Simulation summary

| crystal | system | theory | remark | relaxation contribution to the O 1s chemical shift with respect to the substrate peak [eV] |
|---|---|---|---|---|
| hydroxylated wz-ZnO(0001) (5.6 μ-OH nm⁻²) | surface O atom (bonded to H and 2 Zn; donating an H bond to O; 0.2 Å above the adsorbate-free surface's top heavy atom) beside reacted iPrOH (split into C3H7O (on Zn) and H (on O)), at a coverage of 0.92/nm² | r2SCAN ΔSCF on r2SCAN+rVV10 geometries | the slab has an unscreened polarization field; other products may be lower | 0.85 |